First-principles data

Compound, Case, Functional, Remark, Result
clean α-Al2O3(1-102) surface, "ordered monolayer of the sulfonic acid C18H38O3S (R-SO3H → RSO3* + H*, R = octadecyl, H* on a surface anion), 1-molecule cell, 4.11 molecules/nm²", optB88-vdW on rev-vdW-DF2 geometries, this kind of calculation missed its lab check; such changes were mostly too negative, "work function shift ΔΦ on coating (vacuum-level step, excluding band bending) -1.15 eV"
sinoite (disilicon dinitride oxide), "B-for-Si substitution paired with an Al-for-Si substitution, minimum-energy configuration at every charge state", DD-r2SCAN, the supercell may bias an open shell's anisotropy; not checked against measurements, "strain derivative of the formation energy in charge state 0 under tensile biaxial strain in the (001) plane 55 meV/%; slope of defect formation energy vs. axial tensile strain, uniaxial stress in the [100] direction, q = 0 21 meV/%"
amorphous In-Zn-O with In:Zn = 1:5, "O atom (bonded to 1 In and 3 Zn; 3.23 Å from the defect) at an O vacancy (charge 0; the missing O was bonded to 4 Zn; nearest metals Zn at 1.6 Å, Zn at 1.8 Å, Zn at 1.8 Å, Zn at 2.2 Å and Zn at 2.7 Å)", DFT-r2SCAN, "such values missed their lab check; a learned potential made the glass; it may ionize in a larger cell; the sign means little, as η is near 1", NQCC C_Q for ¹⁷O -2.54 MHz; electric-field-gradient (EFG) asymmetry η 0.95
CH3-treated Si dangling bond (N3 back-bonded) near the Si3N4/GaN interface on the polar faces, "a-Si3N4/GaN(000-1) N-face, interface 2, 1.0 Å into the a-Si3N4", HISS, one site in one model; shallow levels aren't counted; a lower structure may be missing, stable charge from the valence band maximum to the conduction band minimum of GaN 0.00 e
amorphous Ga-Zn-O with Ga:Zn = 1:1, "Ga atom (bonded to 4 O; 3.00 Å from the defect) (the higher in coupling of 2 such) at interstitial H (charge -1; as a hydroxyl; nearest metals Zn at 2.2 Å, Zn at 2.4 Å, Ga at 2.5 Å, Ga at 3.0 Å and Ga at 3.0 Å)", HSE06 on r2SCAN geometries, such values missed their lab check; a learned potential made the glass; metals trap two of the electrons; includes a lasting rearrangement of the glass, ⁷¹Ga C_Q 17.8 MHz
bond-breaking step AlH(CH3)I* → AlHI* + CH3* on the Al/Cu-terminated (101) slab of θ-CuAl2, -, harmonic transition-state theory on rev-vdW-DF2, this method missed its lab check on barriers, "log10(k1/s⁻¹), forward step, T = 200 °C 5.2; log10(k1/s⁻¹), forward step, T = 300 °C 6.4; log10(k1/s⁻¹), forward step, T = 400 °C 7.3; log10 of the reverse rate coefficient in s⁻¹ per surface site at 300 °C, for unit coverages of the reacting species 8.3; log10 of the reaction probability per gas-surface collision at 300 °C 0.0"
aluminium nitride, "interstitial H atom paired with a Mg-for-Al substitution, N↑ − N↓ equivalent to 1 μB at q = -1 and 0 μB at q = -2", DFT-r2SCAN, one charge is never the lowest (negative U); the pair isn't bound at some charges, total mass-weighted distortion ΔQ (-1/-2) 1.46 amu^½ Å; maximum displacement of any atom between the q = -1 and q = -2 geometries 0.29 Å
reactant complex (RC) of the protolysis Zr(OH)F3(g) + H2O(g) → Zr(OH)2F2(g) + HF(g), spin singlet, ωB97X-D3(BJ), -, Zr-F bond length (bond that breaks during the reaction) 1.94 Å; bond order (Mayer) of the Zr–F bond broken on going from reactants to products 0.82; H-O bond length (bond that breaks during the reaction) 0.97 Å; bond order (Mayer) of the H–O bond broken on going from reactants to products 0.96; zirconium–oxygen distance for the bond that the reaction forms 2.41 Å; Zr-O Mayer bond order (bond formed by the reaction) 0.26